Computed values

a-Al₂O₃ with a surface OH coverage of 7.2 per nm², reaction C4H10O3P* + H* → BuPO3H2 at a full inhibitor layer of butylphosphonic acid (bound by BuPO3H2 + OH* → PC4H10O3* + H2O; 5.4 per nm²), supercell area of 1.11 nm²; transition-state theory on optB88-vdW//r²SCAN+rVV10 (remark: r2SCAN+rVV10 missed its lab check on layers' densities and losses; a higher saddle may lie on the way; one patch of a glass that a learned potential made; the slab has a lower form); Arrhenius activation energy of the forward reaction at 250 °C 1.05 eV; log10(kf/s⁻¹) at 250 °C 2.9